BiTeI (space group F-43m), (100)-oriented surface / r2SCAN+rVV10 / ionization potential (IP): 5.53 eV
MgBeSiO4 (space group Pnma), (100) surface / r2SCAN / ionization potential (IP): 7.58 eV
Cs2RbBi2NbV2O12 (space group C2/c), (010) surface / PBEsol / ionization potential (IP): 4.98 eV
Na2Cd3HfO6 (space group Fddd), (103)-oriented surface / r2SCAN / ionization potential (IP): 4.95 eV
Ca2TiO4 (space group I4/mmm), (110)-oriented surface / r2SCAN / ionization potential (IP): 6.04 eV
BaI2 (space group Pa-3), (111)-oriented surface / r2SCAN / ionization potential (IP): 6.69 eV
inverse trirutile Cr2WO6 (space group P42/mnm), (110)-oriented surface / r2SCAN+U / ionization potential (IP): 6.78 eV
PbCdF6 (space group R-3), (01-12)-oriented surface / r2SCAN / ionization potential (IP): 10.06 eV
Mg3WN4 (space group Pmn21), (010)-oriented surface / r2SCAN / ionization potential (IP): 4.78 eV
Cd5Se4S (space group P3m1), (11-20) surface / r2SCAN+rVV10 / ionization potential (IP): 6.08 eV
Nb2Mo2O11 (space group P-1), (010)-oriented surface / r2SCAN+U / ionization potential (IP): 8.55 eV
Tl2MgGeSe4 (space group C2/c), (001)-oriented surface / r2SCAN+rVV10 / ionization potential (IP): 5.69 eV
Ca3As2O6 (space group P21/c), (010)-oriented surface / r2SCAN / ionization potential (IP): 5.66 eV
Sr2OCl2 (space group Ibam), (010) surface / r2SCAN / ionization potential (IP): 5.06 eV
LaAgTi2O6 (space group R32), (01-15)-oriented surface / r2SCAN / ionization potential (IP): 5.89 eV
YIrH6 (space group R-3m), (11-20)-oriented surface / r2SCAN / ionization potential (IP): 6.08 eV
4H-GaN (space group P63mc), (11-20)-oriented surface / r2SCAN / ionization potential (IP): 5.96 eV
CaGe3Te4 (space group R3m), (11-20)-oriented surface / r2SCAN+rVV10 / ionization potential (IP): 4.92 eV
Ho2O2(SO4) (space group C2/c), (310)-oriented surface / r2SCAN (remark: 4f levels left out) / ionization potential (IP): 7.04 eV
ScSbTe3 (space group R-3), (0001)-oriented surface / r2SCAN+D4 / ionization potential (IP): 5.04 eV
Cs2RbGaOS2 (space group P21/c), (011)-oriented surface / r2SCAN / ionization potential (IP): 3.14 eV
MgHg2ZnSe4 (space group I-42m), (001)-oriented surface / r2SCAN / ionization potential (IP): 5.78 eV
FeB4 (space group P42/nmc), (100)-oriented surface, spin polarisation off / r2SCAN / ionization potential (IP): 5.08 eV
ZrCoBi (space group F-43m), (110)-oriented surface, spin polarisation off / r2SCAN / ionization potential (IP): 4.06 eV
SrSiTeO6 (space group P312), (2-1-12)-oriented surface / r2SCAN / ionization potential (IP): 6.54 eV
post-perovskite CaPtO3, (130)-oriented surface / r2SCAN / ionization potential (IP): 4.27 eV
Cs2CdGeTe4 (space group Fddd), (011)-oriented surface / r2SCAN+rVV10 / ionization potential (IP): 4.33 eV
LaAsSe (space group Pnma), (001)-oriented surface / r2SCAN+rVV10 / ionization potential (IP): 5.62 eV
LiAl2AsS2 (space group I-4m2), (001)-oriented surface / r2SCAN / ionization potential (IP): 4.06 eV
Sc3In3Te4I4 (space group R3m), (11-20) surface / r2SCAN+rVV10 / ionization potential (IP): 5.27 eV
ZrSi2O6 (space group C2/c), (110)-oriented surface / r2SCAN / ionization potential (IP): 7.16 eV
Cs6CdGeSb4 (space group P21/m), (101)-oriented surface / r2SCAN / ionization potential (IP): 2.30 eV